| crystal | system | functional | remark | ¹⁷O quadrupole coupling constant (C_Q) [MHz] | EFG asymmetry parameter η |
|---|---|---|---|---|---|
| reduced-density amorphous InGaZnO₄ (ρ = 4.75 g cm⁻³) | O atom (neighbours Zn at 1.90 Å (which has 4 O), In at 2.07 Å (4 O), In at 2.08 Å (5 O); 2.93 Å from the defect) at interstitial H (charge -1; as H on metal; nearest metals In at 1.8 Å, Ga at 3.0 Å, Ga at 3.0 Å, In at 3.0 Å and Zn at 3.1 Å) | LAK on r²SCAN geometries | such values missed their lab check; a learned potential made the glass; usually not the lowest form at this charge | 3.42 | 0.56 |